DFT results

Formula, Space group, Case, Functional, Result
L12 Cu3Au, -, "neutral Au-site vacancy, 32-atom host supercell", DFT (r2SCAN), density of electronic states g(E) within roughly 0.4 eV on either side of the Fermi level 0.289 states/eV per atom
tetragonal PbSnO2, I-4m2, "neutral Pb-site vacancy, 32-atom host supercell", rVV10, mean radial displacement of the defect's first coordination shell (positive outward) 0.171 angstrom; maximum host-atom displacement Δr_max 0.217 angstrom